DFT results

When Ge in −4% strained Si(001) in the presence of Bi (Δμ = −0.15 eV) is calculated with our DFT code (r2SCAN), the surface energy γ is 0.809 J m⁻², the clearing chemical potential is -0.843 eV, the separation from the nearest phase boundary is 0.41 eV and the E_segr is -0.101 eV.

When Si in +3% strained Ge(001) in the presence of Bi (Δμ = −0.05 eV) is calculated with VASP (PBE), the surface energy γ is 0.304 J m⁻², the clearing chemical potential is -0.602 eV, the mean surface stress τ is -0.102 N/m, the separation from the nearest phase boundary is 0.55 eV and the E_segr is 0.0844 eV.